{"formula": "InGaZnO4", "sg": "R3m", "case": "(11-20) surface, 8.2 Å film", "xc": "DFT-PBEsol", "remark": "doubtful: it includes the strain energy of another functional's geometry", "surface energy [J/m2]": 1.11}
{"formula": "Ti2NbN3", "sg": "I4/mmm", "case": "W substituting for Nb, 1 in 5", "xc": "DFT-PBEsol", "ΔE_sub [eV]": 2.09}
{"formula": "cubic AuAg₃Mg₄", "sg": "Im3̄m, no. 229", "case": "neutral Mg-on-Ag antisite (Mg_Ag), 64-atom cell", "xc": "DFT-PBEsol", "D(E) averaged from about 0.4 eV below to about 0.4 eV above EF [states/eV per atom]": 0.285}
{"formula": "monoclinic ZrLa₂BaO₆", "sg": "P2₁/c, no. 14", "xc": "DFT-PBEsol", "bulk modulus [GPa]": 93}
{"formula": "NbMoAs2", "sg": "P21/m", "xc": "PET-MAD-S 1.6 (machine-learned potential)", "remark": "without LO-TO splitting", "highest-frequency Γ mode without LO–TO splitting [cm^-1]": 276}
{"formula": "marcasite-type OsP2", "sg": "Pnnm", "case": "(010) surface, 17.7 Å film", "xc": "DFT-PBEsol", "E_vac − E_VBM [eV]": 5.49}
{"formula": "rhombohedral Ga₄InSb₅", "sg": "R3m, no. 160", "xc": "SevenNet-l3i5 (machine-learned potential)", "heat of formation [eV/atom]": -0.12}
{"formula": "α-cristobalite GeO₂", "sg": "P4₁2₁2, no. 92", "case": "(100) surface plane, 7.4 Å film", "xc": "DFT-PBE", "E_vac − E_VBM [eV]": 7.51}
{"formula": "rhombohedral ZnGeN₂", "sg": "R3̄m, no. 166", "case": "neutral O interstitial (Oᵢ), 28-atom cell", "xc": "DFT-PBE", "maximum atomic displacement in the host lattice [Å]": 0.380}
{"formula": "RuNbO4", "sg": "Cmmm", "case": "Cl substituting for O (next to 2 Nb and 1 Ru), 1 in 16", "xc": "DFT-PBEsol", "ΔE_sub [eV]": 2.16}
{"formula": "SnSi2CGe2", "sg": "Imm2", "xc": "DFT (LDA)", "softest optical mode frequency at q = 0 (negative if unstable) [cm^-1]": 104.0}
{"formula": "monoclinic Ga₅PAs₄", "sg": "Cm, no. 8", "case": "neutral vacant As site (Va_As) (site 4 of 4), 30-atom cell", "xc": "DFT-PBE", "average outward relaxation of the first-neighbor shell around the defect [Å]": -0.261, "maximum atomic displacement in the host lattice [Å]": 0.432}
{"formula": "hexagonal CuAl₅Ir", "sg": "P6̄m2, no. 187", "xc": "DFT-PBE", "cell parameter a [Å]": 2.876, "c-axis lattice parameter [Å]": 29.83}
{"formula": "InGaSe2", "sg": "R3m", "case": "sheet, 1 layer", "xc": "DFT-PBEsol", "theoretical lowest direct band-gap energy E_dir [eV]": 1.589}
{"formula": "Hf4N3", "sg": "R3m", "case": "(11-20) surface, 6.4 Å film", "xc": "DFT-PBE", "average nearest-neighbor distance [Å]": 2.118, "distance between the top and bottom atomic planes of the slab [Å]": 4.827, "shortest interatomic contact [Å]": 2.032}
{"formula": "beta-GaSe", "sg": "P63/mmc", "xc": "PET-OMAD-S (machine-learned potential)", "remark": "doubtful: it includes the strain energy of another functional's geometry", "heat of formation [eV/atom]": -0.55, "observed": "GaSe (phase not stated): formation enthalpy -161.2 kJ/mol"}